{"formula": "zinc monoxide", "case": "N(O), charge 0, spin 1/2, about Cs symmetry, nucleus: N with 4 Zn at 1.96 to 2.01 Å, part of the defect and with the most spin", "xc": "PBEsol on HSE06 geometries", "remark": "its structure isn't quite that of the measured centre", "isotropic part of the nitrogen-14 hyperfine tensor [MHz]": 13.8, "¹⁴N anisotropic hyperfine constant b (A∥ = a + 2b) [MHz]": 21.7, "¹⁴N quadrupole coupling constant e²qQ/h [MHz]": 3.57, "Voronoi spin population of the atom [electrons]": 0.473}
{"formula": "aluminium nitride", "case": "nearest-neighbor C(N)–H(i) pair, charge +1, spin 1/2, about Cs symmetry, nucleus: N with 4 Al at 1.85 to 1.92 Å, 3.09 Å from the atom with the most spin, mean of 2 alike", "xc": "hybrid DFT (HSE06)", "isotropic part of the nitrogen-14 hyperfine tensor [MHz]": 3.41, "¹⁴N anisotropic hyperfine constant b (A∥ = a + 2b) [MHz]": 2.52, "¹⁴N quadrupole coupling constant e²qQ/h [MHz]": 0.26, "quadrupolar asymmetry parameter ηQ": 0.75, "Voronoi spin population of the atom [electrons]": 0.044, "site-projected net spin of s character (PAW sphere) [electrons]": 0.002}
{"formula": "beta-trisilicon tetranitride", "case": "Cr(Si), charge -1, spin 3/2, about Cs symmetry, nucleus: N with 2 Si at 1.68 Å and 1 Cr at 1.89 Å, 1.89 Å from the atom with the most spin", "xc": "hybrid DFT (HSE06)", "isotropic part of the nitrogen-14 hyperfine tensor [MHz]": -4.47, "¹⁴N anisotropic hyperfine constant b (A∥ = a + 2b) [MHz]": 0.74, "¹⁴N quadrupole coupling constant e²qQ/h [MHz]": -1.85, "quadrupolar asymmetry parameter ηQ": 0.25, "Voronoi spin population of the atom [electrons]": 0.027, "site-projected net spin of s character (PAW sphere) [electrons]": -0.005}
{"formula": "gallium mononitride", "case": "nearest-neighbor B(Ga)–V(Ga) pair, charge -1, spin 1, about C1 symmetry, nucleus: N with 1 B at 1.60 Å and 2 Ga at 1.99 to 2.00 Å, with the most spin", "xc": "hybrid DFT (HSE06)", "isotropic part of the nitrogen-14 hyperfine tensor [MHz]": 18.4, "¹⁴N anisotropic hyperfine constant b (A∥ = a + 2b) [MHz]": 19.7, "¹⁴N quadrupole coupling constant e²qQ/h [MHz]": 3.74, "quadrupolar asymmetry parameter ηQ": 0.33, "Voronoi spin population of the atom [electrons]": 0.848, "site-projected net spin of s character (PAW sphere) [electrons]": 0.024}
{"formula": "4H-carborundum", "sg": "P63mc", "case": "nearest-neighbor F(C)–N(i) pair, 4H polytype, charge +1, spin 1/2, on the hexagonal site of C, about Cs symmetry, nucleus: N with 3 Si at 1.78 to 1.86 Å and 1 F at 1.96 Å, part of the defect and with the most spin", "xc": "r2SCAN on HSE06 geometries", "remark": "a lower, rearranged state exists; in a test radical the isotropic part was over 25% off the all-electron value", "isotropic part of the nitrogen-14 hyperfine tensor [MHz]": 55.3, "¹⁴N anisotropic hyperfine constant b (A∥ = a + 2b) [MHz]": 36.7}
{"formula": "h-boron nitride", "sg": "P63/mmc", "case": "O(N), at the measured lattice, charge 0, spin 1/2, about Cs symmetry, nucleus: N with 3 B at 1.43 to 1.46 Å, 3.88 Å from the atom with the most spin, mean of 2 alike", "xc": "hybrid DFT (HSE06)", "isotropic part of the nitrogen-14 hyperfine tensor [MHz]": 0.40, "¹⁴N anisotropic hyperfine constant b (A∥ = a + 2b) [MHz]": 0.12, "Voronoi spin population of the atom [electrons]": 0.000, "p-orbital spin population in the atom's PAW sphere [electrons]": -0.001}
{"formula": "rutile GeO2", "sg": "P42/mnm", "case": "N on O's site next to a vacancy of O, charge +2, spin 1/2, about C2v symmetry, nucleus: N with 3 Ge at 1.86 to 2.11 Å, part of the defect and with the most spin", "xc": "hybrid DFT (HSE06)", "isotropic part of the nitrogen-14 hyperfine tensor [MHz]": 36.9, "¹⁴N anisotropic hyperfine constant b (A∥ = a + 2b) [MHz]": 43.1, "¹⁴N quadrupole coupling constant e²qQ/h [MHz]": 2.85, "quadrupolar asymmetry parameter ηQ": 0.03, "Voronoi spin population of the atom [electrons]": 0.894, "site-projected net spin of s character (PAW sphere) [electrons]": 0.025}
{"formula": "Si2N2O", "sg": "Cmc21", "case": "N on O's site, charge 0, spin 1/2, about Cs symmetry, nucleus: N with 3 Si at 1.72 Å, 2.65 Å from the atom with the most spin, mean of 2 alike", "xc": "DD-PBE0 on HSE06 geometries", "isotropic part of the nitrogen-14 hyperfine tensor [MHz]": 8.74, "¹⁴N anisotropic hyperfine constant b (A∥ = a + 2b) [MHz]": 2.75, "¹⁴N quadrupole coupling constant e²qQ/h [MHz]": -1.97, "Voronoi spin population of the atom [electrons]": 0.047}
{"formula": "monoclinic indium gallium zinc oxide", "sg": "P2/m", "case": "nearest-neighbor N(O)–Zn(Ga) pair, Ga and Zn ordered in rows, charge +1, spin 1/2, on the O site with 2 Ga and 2 Zn at a mean 1.99 Å, about Cs symmetry, nucleus: N with 1 O at 1.35 Å, 1 Ga at 1.88 Å and 2 Zn at 2.18 to 2.20 Å, part of the defect and with the most spin", "xc": "DD-PBE0 on HSE06 geometries", "remark": "this charge is never the stable one", "isotropic part of the nitrogen-14 hyperfine tensor [MHz]": 20.7, "¹⁴N anisotropic hyperfine constant b (A∥ = a + 2b) [MHz]": 28.8, "¹⁴N quadrupole coupling constant e²qQ/h [MHz]": -5.04, "Voronoi spin population of the atom [electrons]": 0.538}
{"formula": "bixbyite In2O3", "sg": "Ia-3", "case": "N on O's site next to Si on In's site, charge +1, spin 1/2, on the In site with 6 O at a mean 2.19 Å, about C1 symmetry, nucleus: N with 3 In at 2.08 to 2.14 Å, part of the defect and with the most spin", "xc": "r2SCAN on HSE06 geometries", "remark": "this charge is never the stable one; in a test radical the isotropic part was over 25% off the all-electron value", "isotropic part of the nitrogen-14 hyperfine tensor [MHz]": 58.7, "¹⁴N anisotropic hyperfine constant b (A∥ = a + 2b) [MHz]": 40.4}
{"formula": "elemental silicon", "case": "N(i), charge 0, spin 1/2, about Cs symmetry, nucleus: N with 3 Si at 1.73 to 1.78 Å, part of the defect, 1.73 Å from the atom with the most spin", "xc": "hybrid DFT (HSE06)", "remark": "rough, as it's sensitive to the k-mesh", "isotropic part of the nitrogen-14 hyperfine tensor [MHz]": 5.27, "¹⁴N anisotropic hyperfine constant b (A∥ = a + 2b) [MHz]": 1.10}